DFT results

- Rh3Pb2S2 (space group R-3m, No. 166), -0.8% biaxial strain in the (0001) plane: rVV10+SOC calculated bandgap 0.0 eV
- B2 TiCu (space group Pm-3m): EAM (force field) (remark: without LO-TO splitting) top zone-centre optical mode 253 cm-1
- CaPdSb (space group P63/mmc, No. 194), on the lattice of SrPdSb: r2SCAN electronic DOS in a window of about ±0.2 eV centered on the Fermi energy 0.782 states/eV per atom
- Ba2TiRuO6 (space group P4/mmm): MACE-MPA-0 (machine-learned potential) formation enthalpy -2.5 eV/atom